Simulation summary

Compound, Method, Remark, "Log10 of the forward rate constant in s⁻¹ (200 °C, per site at unit coverages)", "Log10 of the forward rate constant in s⁻¹ (300 °C, per site at unit coverages)", "Log10 of the forward rate constant in s⁻¹ (400 °C, per site at unit coverages)"
NH₃* + Cl* → NH₂* + HCl* on ScSi(010) (axes c < a < b) with mixed Sc/Si termination, harmonic transition-state theory on r2SCAN+rVV10//rev-vdW-DF2, "the same calculation in rev-vdW-DF2 missed its lab check on barriers; freeing the products takes more than this barrier; the path's real top is probably higher; only an estimate, as no saddle converged; a reactant or product has no intact minimum", -6.5, -3.1, -0.8